PBE predicts that BaSrTi2O6 (space group Pm) (remark: doubtful) has a reciprocal of the direction-averaged inverse hole effective mass of 1.473 mₑ.

PBE+D3(BJ) gives Re1 S2 Se2 W1 (space group P-6m2) an a-axis lattice constant of 3.260 Å, a c-axis lattice parameter of 12.16 Å, a mass per unit volume of 8.782 g cm⁻³, a mean nearest-neighbour distance of 2.460 Å, a d<sub>min</sub>(W–first shell) of 2.531 Å and a first-shell W bond distance (max.) of 2.531 Å.